| formula | case | functional | remark | E_B(O 1s) (E_F = 0, calibrated to one experimental line) [eV] |
|---|---|---|---|---|
| clean NiAl(110) slab | O atom (bonded to H and O, and to Al of the surface) of intact adsorbed H2O2, coverage = 1.08/nm2 | RPBE ΔSCF on r²SCAN+rVV10 geometries | its lab check passed, but had no case like this; at best metastable, as a reacted form is lower | 533.22 |